Simulation summary

bare TiN(100) versus amorphous Al2O3 with 7.2 OH per nm², initial uptake of bis(tert-butylimido)bis(dimethylamido)molybdenum after the inhibitor butylphosphonic acid (100 Pa; a full layer wherever it stays), precursor at 10 Pa by transition-state theory on r²SCAN+rVV10 (no better than guessing on published processes) (remark: this method missed its lab check on sticking probabilities; first steps on ideal surfaces, not a film's selectivity; one patch of a glass that a learned potential made; the slab has a lower form; this approach missed its lab check on selectivity; uptake on TiN(100) is rough) => log10(rate on TiN(100) / rate on Al2O3) at 150 °C -100.2